Computed values

| Crystal | Case | Method | Remark | ΔEB(O 1s, initial state) with respect to the pristine-film O average [eV] | Initial-state O 1s core-level binding energy shift relative to the same atom in the defect-free structure [eV] |
|---|---|---|---|---|---|
| a-InGaZnO₄ cooled at a rate of 270 × 10¹² K/s | O atom (bonded to 1 In, 1 Ga and 2 Zn; 3.16 Å from the defect) at interstitial H (charge -1; as H on metal; nearest metals Zn at 1.6 Å, Zn at 2.0 Å, In at 2.7 Å, Ga at 2.8 Å and Zn at 3.1 Å) | r²SCAN | not checked against measurements; a learned potential made the glass; usually not the lowest form at this charge; includes a lasting rearrangement of the glass; without the cell's charged background, about 0.2 eV higher per unit of positive charge; with the core hole its sign may differ | 0.11 | 0.22 |